crystal  symmetry  theory  result  experimental value
ScB2P3  Cmcm  LDA  cell volume per atom 13.5 Å³ per atom  -
Fe3TlSe3 (iron thallium selenide)  P63/m  PET-OMat-S (machine-learned potential)  heat of formation -0.30 eV/atom  -
In4Al2P3As3  P3m1  PBE  single-crystal elastic constant C13 30.13 GPa; single-crystal elastic constant C33 124.7 GPa; single-crystal elastic constant C44 25.99 GPa; ν_H 0.275; estimated Vickers hardness (empirical correlation) 4.755 GPa; aggregate compressional wave velocity V_P 4.785 km s⁻¹  -
hexagonal ZnSe  -  r²SCAN+D4  computed minimum vertical band gap 1.999 eV  band gap = 2.83 eV (wurtzite)